Computed values

## an O vacancy with added H near the interface of amorphous SiO2 on amorphous InGaZnO4 (model 2), 1.7 Å into the amorphous SiO2 from interface 1
HISS results
remark: one site in one model; includes a wider rearrangement of the stack; its depth differs with its charge; not checked against measurements
binding energy of H relative to a free H atom (positive if bound), Fermi level at the CBM of amorphous InGaZnO4: 3.43 eV